DFT results

Task: estimate the optB88-vdW//rev-vdW-DF2 result for the step in which adsorbed CH<sub>2</sub>C(O)CHC(CH<sub>2</sub>)O and adsorbed O react to give adsorbed CH<sub>2</sub>C(O)CHC(CH)O and adsorbed OH on Ru(0001) (remark: the same calculation in rev-vdW-DF2 missed its lab check).
Answer: activation barrier with respect to the separately adsorbed reactants 2.03 eV

Q: What does RPBE//rev-vdW-DF2 give for the reaction Ni(EtCp)* + H* → Ni* + EtCpH* on Si-terminated NiSi2(111) (EtCpH: 1-ethylcyclopentadiene) (remark: the path may rise further; only an estimate, as no saddle converged)?
A: The activation barrier with respect to the separately adsorbed reactants is 1.30 eV.

Q: What does RPBE//rev-vdW-DF2 give for the reaction Mo(N(CH3)2)4* + H* → Mo(N(CH3)2)3* + HN(CH3)2* on Mo(321) (remark: the barrier may be far too high, as the path may not begin at the reactant's lowest pose; only an estimate, as no saddle converged; further bonds break past the saddle)?
A: The activation barrier with respect to the separately adsorbed reactants is 0.85 eV.

Q: What does RPBE//rev-vdW-DF2 give for the elementary step AlH(CH3)2* + RhCl3* → AlH(CH3)2Cl* + RhCl2* on Al/Rh-terminated RhAl(110) (remark: a bond is so stretched that an adsorbate may be little more than its pieces; the saddle is only one stage's, and another may be higher; DFT didn't follow the whole path)?
A: The activation barrier with respect to the separately adsorbed reactants is 0.22 eV.

Q: What does RPBE//rev-vdW-DF2 give for Me-amd* + CH<sub>3</sub>OH* → HMe-amd* + CH<sub>3</sub>O* on the Ir(111) surface (HMe-amd: N,N'-dimethylacetamidine, Me-amd: N,N'-dimethylacetamidinate) (remark: the top lies below the separated reactants or products)?
A: The activation barrier with respect to the separately adsorbed reactants is 0.63 eV.

Q: What does optB88-vdW//rev-vdW-DF2 give for the reaction Co(tmeda)Cl2* + Al(N(CH3)2)2* → Co(tmeda)Cl* + Al(N(CH3)2)2Cl* on Al/Co-terminated CoAl(110) (tmeda: tetramethylethylenediamine) (remark: the same calculation in rev-vdW-DF2 missed its lab check; close to its periodic image, so may depend on the cell's size; only an estimate, as no saddle converged)?
A: The activation barrier with respect to the separately adsorbed reactants is 0.59 eV.

Task: estimate the rev-vdW-DF2 result for the elementary step TaCl<sub>5</sub>* + SiCl<sub>3</sub>* → TaCl<sub>4</sub>* + SiCl<sub>4</sub>* on Si-terminated TaSi<sub>2</sub>(10-12) (remark: this method missed its lab check; the surface itself rearranges; the barrier may be far too high, as the path may not begin at the reactant's lowest pose; further bonds break past the saddle).
Answer: activation barrier with respect to the separately adsorbed reactants 1.59 eV

Task: estimate the r2SCAN+rVV10//rev-vdW-DF2 result for the reaction NH3* + Cl* → NH2* + HCl* on Si-terminated HfSi(210) (axes b < c < a) (remark: the same calculation in rev-vdW-DF2 missed its lab check; freeing the products takes more than this barrier; a reactant or product has no intact minimum).
Answer: activation barrier with respect to the separately adsorbed reactants 2.21 eV

Task: estimate the RPBE//rev-vdW-DF2 result for the reaction HCl* + O* → OH* + Cl* on Ni-terminated δ-Ni2Si(100) (axes b < a < c).
Answer: activation barrier with respect to the separately adsorbed reactants 0.12 eV

Q: What does RPBE//rev-vdW-DF2 give for TiCpCl3 dechlorination (TiCpCl3* + Al(CH<sub>3</sub>)<sub>2</sub>Cl* → TiCpCl2* + Al(CH<sub>3</sub>)<sub>2</sub>Cl<sub>2</sub>*) on the Al termination of γ-TiAl(110) (remark: may include the slab's own magnetism; the program warned about an electronic state; a lower minimum lies just before the saddle; only an estimate, as no saddle converged; further bonds break past the saddle)?
A: The activation barrier with respect to the separately adsorbed reactants is 0.86 eV.

Q: What does r2SCAN+rVV10//rev-vdW-DF2 give for ligand transfer from Al(CH<sub>3</sub>CH(CH<sub>2</sub>)CH<sub>3</sub>)3Cl* to TaCl<sub>4</sub>* giving Al(CH<sub>3</sub>CH(CH<sub>2</sub>)CH<sub>3</sub>)2Cl* and Ta(CH<sub>3</sub>CH(CH<sub>2</sub>)CH<sub>3</sub>)Cl<sub>4</sub>* on Al-terminated Al<sub>3</sub>Ta(110) (remark: the same calculation in rev-vdW-DF2 missed its lab check; the program warned about an electronic state; the surface itself rearranges)?
A: The activation barrier with respect to the separately adsorbed reactants is 2.24 eV.

Task: estimate the rev-vdW-DF2 result for the NiCl<sub>2</sub>* + SiCl<sub>3</sub>* → NiCl* + SiCl<sub>4</sub>* step on the (111) surface of NiSi with mixed Ni/Si termination (remark: this method missed its lab check; a lower minimum lies just before the saddle; further bonds break past the saddle; the top lies below the separated reactants or products).
Answer: activation barrier with respect to the separately adsorbed reactants 0.40 eV